Simulation summary

At the r2SCAN+rVV10 level, O adsorbed on clean Al(111), coverage 29.0 nm⁻² (in-plane supercell area: 0.83 nm2) (remark: a rebuilt layer, which a real surface needn't reach; this method missed its lab check on level shifts) shows a work function Φ of 2.82 eV and a ΔWF vs. unmodified surface of -1.36 eV.
According to r2SCAN+rVV10, a free-standing (-101) film of 5 cation layers cut from monoclinic (P21/c) HfO2 (bare) (remark: not checked against measurements) has a surface stress along the 5.18 Å cell edge (tensile positive) of -1.87 N/m, a surface stress perpendicular to the 5.18 Å cell edge (tensile positive) of 5.44 N/m and an absolute in-plane shear surface stress parallel to the 5.18 Å cell edge of 0.16 N/m.
According to rev-vdW-DF2, an adlayer of atomic I on Al-terminated RuAl(100) (1.07 nm² cell) has a surface work function at 6.5 adsorbates/nm² of 5.18 eV, a mean net charge per adsorbate from Bader analysis, coverage 6.5 per nm² of -0.67 e, a surface work function at 7.4 adsorbates/nm² of 5.35 eV, a mean net charge per adsorbate from Bader analysis, coverage 7.4 per nm² of -0.65 e, a surface work function at 8.4 adsorbates/nm² of 5.26 eV and a mean net charge per adsorbate from Bader analysis, coverage 8.4 per nm² of -0.58 e.
At the PBEsol ΔSCF on r2SCAN+rVV10 geometries level, a Cl atom (in Cl4Ta; bonded to Ta; one of 2 alike) of reacted TaCl5 (split into Cl4Ta (on Mo and O) and Cl (on Mo)) on 0.5 ML O(3-fold hollow)/Mo(110)-(2×1) (surface coverage 0.89 nm⁻²) (remark: not checked against measurements; other products may be lower) shows a Cl 2p3/2 CLS w.r.t. site-averaged Ta-bound Cl in TaCl5(g) (adsorbate-free surface WF added) of -2.32 eV.
According to transition-state theory on rev-vdW-DF2//r2SCAN+rVV10, H2O adsorbed on a full inhibitor layer of butanethiol (bound by BuSH + OH* → C4H9S* + H2O; 4.1 per nm²) on native oxide of tungsten, modeled as amorphous WO3 with 4.1 OH per nm² (surface cell area 1.46 nm², p = 10 Pa) (remark: r2SCAN+rVV10 missed its lab check on layers' densities and losses; one patch of a glass that a learned potential made) has a base-10 logarithm of the equilibrium fractional coverage of the intact adsorbate at 250 °C, without reactions of -6.5.
At the rev-vdW-DF2//r2SCAN+rVV10 level, the reaction Mo(CO)6 → Mo(CO)5* + CO at a full inhibitor layer of 1,2,4-triazole (bound by triazole + NH2* → C2H2N3* + NH3; 3.4 per nm²) on amorphous Si3N4 with 4.3 NH2 and 4.3 NH per nm² (1.16 nm² cell) (remark: not checked against measurements; its edge-sharing tetrahedra may be unusually reactive; one patch of a glass that a learned potential made; the slab has a lower form) shows an energy of the transition state with respect to the separated reactants of 1.32 eV, a barrier height measured from the adsorbed state of 1.85 eV, a transition-state destabilization by the inhibitor (positive if raised), inhibited minus uninhibited surface at their respective best sites of 0.66 eV, an E(adsorbed products) − E(separated reactants) of 1.06 eV and an overall reaction energy, separated reactants to separated products of 1.19 eV.
According to LAK on r2SCAN geometries, 3C-SiC (F-43m) with Sb on 1.56% of the C sites (7.6×10²⁰ cm⁻³) (periodic array of neutral dopants, at the undoped r2SCAN lattice, no spin-orbit coupling) (remark: the same calculation in HSE06 missed its lab check) has an electron optical mass of 0.347 m₀ and an unscreened Drude plasma energy of 1.73 eV.
At the RPBE-D3(0) on r2SCAN+rVV10 geometries level, an isolated N2 molecule on unsupported graphene with a V_6 pore (one hexagon removed) terminated by 6 H atoms, one per edge atom (remark: r2SCAN+rVV10 missed its lab check on the few such cases measured) shows an E_ads (physisorption, negative = bound) of -0.155 eV.